DFT results

amorphous In-Ga-Zn oxide (In:Ga:Zn = 1:3:2), O atom (neighbours Ga at 1.95 Å (which has 4 O), Zn at 2.01 Å (4 O), Zn at 2.11 Å (4 O), In at 2.21 Å (6 O); 2.56 Å from the defect) at interstitial H (charge 0; as H on metal; nearest metals Zn at 1.6 Å, Ga at 2.5 Å, Zn at 2.8 Å, Ga at 3.0 Å and In at 3.2 Å); HSE06 on r²SCAN geometries (remark: a learned potential made the glass; the structure isn't a minimum in HSE06; this form is never the stable one in HSE06); spin-up minus spin-down s-electron count in the atomic PAW sphere: 0.007 electrons; p-orbital spin population in the atom's PAW sphere: 0.125 electrons
In-Ga-Zn oxide (amorphous, 1:2:1 metal atomic ratio), O atom (neighbours Ga at 1.90 Å (which has 4 O), Ga at 1.90 Å (4 O), Ga at 1.92 Å (3 O); 2.55 Å from the defect) at an O vacancy (charge +1; the missing O was bonded to 1 In, 1 Ga and 1 Zn; nearest metals Ga at 1.9 Å, Zn at 2.3 Å, In at 2.5 Å, Ga at 3.2 Å and Zn at 3.2 Å); LAK on r²SCAN geometries (remark: a learned potential made the glass; this form is never the stable one in HSE06); spin-up minus spin-down s-electron count in the atomic PAW sphere: 0.011 electrons; p-orbital spin population in the atom's PAW sphere: 0.054 electrons
glassy InGaZnO₄, H atom (neighbours Ga at 1.56 Å (which has 4 O); nearest O at 2.82 and 2.83 Å) at an O vacancy holding one H (charge 0; as H on metal; the missing O was bonded to 2 Ga and 1 Zn; nearest metals Ga at 1.9 Å, Zn at 2.5 Å, Ga at 2.9 Å, Ga at 3.0 Å and In at 3.6 Å); HSE06 on r²SCAN geometries (remark: a learned potential made the glass; this form is never the stable one in HSE06); spin-up minus spin-down s-electron count in the atomic PAW sphere: 0.001 electrons
amorphous In-Zn mixed oxide with a molar In-to-Zn ratio of 1:1, O atom (neighbours Zn at 1.97 Å (which has 4 O), Zn at 2.04 Å (4 O), Zn at 2.07 Å (4 O), In at 2.12 Å (4 O); 3.04 Å from the defect) at an O vacancy (charge +1; the missing O was bonded to 4 In; nearest metals In at 2.1 Å, In at 2.3 Å, In at 2.4 Å, In at 2.4 Å and Zn at 3.3 Å); LAK on r²SCAN geometries (remark: a learned potential made the glass; it may ionize in a larger cell; this form is never the stable one in HSE06); spin-up minus spin-down s-electron count in the atomic PAW sphere: 0.006 electrons; p-orbital spin population in the atom's PAW sphere: 0.051 electrons
In-Ga-Zn oxide (amorphous, 1:3:6 metal atomic ratio), In atom (neighbours O at 2.07, 2.11, 2.20, 2.21, 2.26 and 2.32 Å; nearest metal Ga at 2.94 Å; 3.72 Å from the defect) at an O vacancy (charge +1; the missing O was bonded to 2 Ga and 1 Zn; nearest metals Ga at 1.5 Å, Ga at 1.6 Å, Zn at 3.0 Å, Zn at 3.1 Å and Zn at 3.5 Å); LAK on r²SCAN geometries (remark: a learned potential made the glass; this form is never the stable one in HSE06); spin-up minus spin-down s-electron count in the atomic PAW sphere: 0.002 electrons; p-orbital spin population in the atom's PAW sphere: 0.001 electrons; atomic d spin population ρ_d within the PAW radius: 0.000 electrons
amorphous In-Zn mixed oxide with a molar In-to-Zn ratio of 1:2, In atom (neighbours O at 2.05, 2.13, 2.16, 2.19 and 2.22 Å; nearest metal Zn at 3.05 Å; 3.3 Å from the defect) at interstitial H (charge 0; as H on metal; nearest metals Zn at 1.7 Å, In at 2.2 Å, Zn at 2.3 Å, Zn at 2.7 Å and In at 3.2 Å); HSE06 on r²SCAN geometries (remark: a learned potential made the glass; the structure isn't a minimum in HSE06; this form is never the stable one in HSE06); spin-up minus spin-down s-electron count in the atomic PAW sphere: -0.001 electrons; p-orbital spin population in the atom's PAW sphere: -0.002 electrons; atomic d spin population ρ_d within the PAW radius: 0.000 electrons
In-Ga-Zn oxide (amorphous, 10:1:1 metal atomic ratio), In atom (neighbours O at 2.01, 2.11, 2.11 and 2.19 Å; nearest metal In at 3.05 Å; 2.18 Å from the defect) with the most spin in its sphere at an O vacancy (charge +1; the missing O was bonded to 4 In; nearest metals In at 2.2 Å, In at 2.2 Å, In at 2.3 Å, In at 2.3 Å and In at 3.4 Å); HSE06 on r²SCAN geometries (remark: a learned potential made the glass; it may ionize in a larger cell; this form is never the stable one in HSE06); spin-up minus spin-down s-electron count in the atomic PAW sphere: 0.057 electrons; p-orbital spin population in the atom's PAW sphere: 0.042 electrons; atomic d spin population ρ_d within the PAW radius: 0.007 electrons
amorphous In-Ga-Zn oxide (In:Ga:Zn = 2:1:2), In atom (neighbours O at 2.05, 2.07, 2.13, 2.26, 2.27 and 2.45 Å; nearest metal Ga at 3.07 Å; 3.56 Å from the defect) at an O vacancy holding two H (charge +1; as two H on metals; the missing O was bonded to 3 In and 1 Zn; nearest metals In at 2.0 Å, Zn at 2.1 Å, In at 2.3 Å, In at 2.5 Å and Zn at 3.6 Å); HSE06 on r²SCAN geometries (remark: a learned potential made the glass; the structure isn't a minimum in HSE06; this form is never the stable one in HSE06); spin-up minus spin-down s-electron count in the atomic PAW sphere: -0.002 electrons; p-orbital spin population in the atom's PAW sphere: -0.001 electrons; atomic d spin population ρ_d within the PAW radius: 0.001 electrons
amorphous Ga-Zn oxide (Ga:Zn = 5:1), O atom (neighbours Ga at 1.84 Å (which has 4 O), Ga at 1.86 Å (3 O), Zn at 1.94 Å (4 O); 3.36 Å from the defect) at an O vacancy holding one H (charge 0; as H on metal; the missing O was bonded to 3 Ga; nearest metals Ga at 1.7 Å, Ga at 2.2 Å, Ga at 2.3 Å, Zn at 3.2 Å and Ga at 3.5 Å); LAK on r²SCAN geometries (remark: a learned potential made the glass; this form is never the stable one in HSE06); spin-up minus spin-down s-electron count in the atomic PAW sphere: 0.008 electrons; p-orbital spin population in the atom's PAW sphere: 0.054 electrons
amorphous Ga-Zn oxide (Ga:Zn = 1:1), H atom (neighbours Zn at 1.66 Å (which has 3 O), Zn at 1.68 Å (3 O); nearest O at 2.45 and 2.49 Å) at an O vacancy holding one H (charge 0; as H on metal; the missing O was bonded to 1 Ga and 3 Zn; nearest metals Zn at 2.0 Å, Zn at 2.0 Å, Ga at 2.0 Å, Zn at 2.1 Å and Zn at 3.6 Å); HSE06 on r²SCAN geometries (remark: a learned potential made the glass; this form is never the stable one in HSE06); spin-up minus spin-down s-electron count in the atomic PAW sphere: 0.001 electrons
amorphous Ga-Zn mixed oxide with a molar Ga-to-Zn ratio of 1:2, Zn atom (neighbours O at 1.82, 1.93 and 2.05 Å; nearest metal Zn at 2.51 Å; 2.3 Å from the defect) at an O vacancy (charge +1; the missing O was bonded to 1 Ga and 3 Zn; nearest metals Zn at 2.0 Å, Zn at 2.1 Å, Zn at 2.3 Å, Zn at 3.0 Å and Ga at 3.0 Å); LAK on r²SCAN geometries (remark: a learned potential made the glass; this form is never the stable one in HSE06); spin-up minus spin-down s-electron count in the atomic PAW sphere: 0.019 electrons; p-orbital spin population in the atom's PAW sphere: 0.039 electrons; atomic d spin population ρ_d within the PAW radius: 0.016 electrons
glassy Ga₂O₃, O atom (neighbours Ga at 1.84 Å (which has 3 O), Ga at 1.91 Å (5 O), Ga at 1.92 Å (4 O); 2.51 Å from the defect) at an O vacancy (charge +1; the missing O was bonded to 3 Ga; nearest metals Ga at 1.7 Å, Ga at 1.9 Å, Ga at 2.1 Å, Ga at 3.0 Å and Ga at 3.5 Å); LAK on r²SCAN geometries (remark: a learned potential made the glass; this form is never the stable one in HSE06); spin-up minus spin-down s-electron count in the atomic PAW sphere: 0.007 electrons; p-orbital spin population in the atom's PAW sphere: 0.049 electrons